[DFT-r2SCAN] Sr2PtInO6 (P21/c): states at the Fermi level = 0.50 per eV per atom
[DFT-r2SCAN] Ni2Ir (Immm): states at the Fermi level = 0.84 per eV per atom
[r2SCAN+U] EuMo(PO4)2 (P-1, #2): states at the Fermi level = 0.57 per eV per atom
[r2SCAN+rVV10] AuTe2Cl (Cmcm, #63): states at the Fermi level = 0.057 per eV per atom